Calculated properties

L10 NiFe (P4/mmm), started as Cmmm; PBE (remark: doubtful: it includes the strain energy of another functional's geometry); ΔE relative to the CsCl-type structure: -148.2 meV per atom
FePt (R-3m, rhombohedral); revPBE (remark: doubtful: it includes the strain energy of another functional's geometry); ΔE relative to the CsCl-type structure: -51.69 meV per atom
L11 CoPt; MEAM (force field); ΔE relative to the CsCl-type structure: -275.2 meV per atom